First-principles data

(Mg, Ta) co-doped monoclinic ZrO2 (P21/c) with 6.25% Mg and 12.5% Ta on the cation sites, stress-free, one quasi-random Zr26Ta4Mg2O64 cell
functional: HSE06
remark: not checked against measurements
calculated band gap (counting any defect levels): 5.1 eV